Calculated properties

RPBE on rescaled r2SCAN geometries predicts that a pair of substitutional magnesium (replacing ruthenium) and interstitial oxygen atoms in hexagonal ruthenium (P63/mmc, No. 194) (96-site supercell, pair distance 1.79 Å, no shared host neighbors, O coordinated to 3 Ru) (remark: not checked against measurements) has a binding energy (positive if they attract) of 1.017 eV.
r2SCAN gives a pair of substitutional ruthenium (replacing molybdenum) and interstitial hydrogen atoms in cubic molybdenum (Im-3m, No. 229) (supercell of 108 sites, pair distance 1.75 Å, 2 shared host neighbours, H with 3 neighbouring Mo) (remark: not checked against measurements) a binding energy (positive if they attract) of 0.107 eV.